crystal  space group  functional  result  observed
CuVF8  C2/m  r2SCAN+U  volume 14.1 Å³ per atom  -
CrSi$_2$ (chromium disilicide)  Fddd, no. 70  PBE  density 5.04 g/cm³; energy above competing phases 50 meV/atom; cohesive energy 4.73 eV/atom; states at Fermi level 0.04 per eV per atom  CrSi2 (hexagonal, P6222): density = 5 g/cm³ (theoretical density)
ScBC  P63/mmc  r2SCAN  energy of formation -0.66 eV per atom  -
NaAlVO4  Cmc21  r2SCAN+U  density 4.14 g/cm³  -
Co$_4$O(PO$_4$)$_2$Cl  P$\bar{1}$, no. 2  r2SCAN+U  net moment 0.12 μB per atom  -
Ni$_5$Ga$_2$Te$_4$  P$\bar{3}$m1, no. 164  PBEsol+DMFT at 600 K with a fixed double counting, paramagnetic  paramagnet's gap by DMFT 0.0 eV; mass enhancement by DMFT 1.2; electronic heat capacity coefficient γ by DMFT, per formula unit 15.9 mJ/(mol K²); largest instantaneous local moment along one axis by DMFT 1.00 μB; paramagnet's largest lasting local moment along one axis by DMFT 0.1 μB  -
NiFe$_5$O$_8$  R$\bar{3}$m, no. 166  r2SCAN+U  volume 10.7 Å³ per atom  -
Zn(OH)2·2H2O  C2  r2SCAN+rVV10  volume 8.0 Å³ per atom  -
CuFeSeS  I$\bar{4}$m2, no. 119  r2SCAN  energy of formation -0.45 eV per atom  -
Sr$_2$CoSbO$_6$  C2/m, no. 12  PBE  largest atomic moment 2.66 μB; magnetisation 0.00 T; lead of parallel spins over the best other order -101 meV per magnetic atom  -
Cs2As3  Fmmm  r2SCAN+rVV10  volume 38.9 Å³ per atom  -
TlAgS  Pnma, no. 62  r2SCAN  volume 24.3 Å³ per atom  -